Simulation summary

formula	symmetry	method	a-axis lattice constant [Å]	unit-cell parameter b [Å]	unit-cell edge length c [Å]
PdAg2	Pnma, orthorhombic	r²SCAN	7.745	2.804	9.188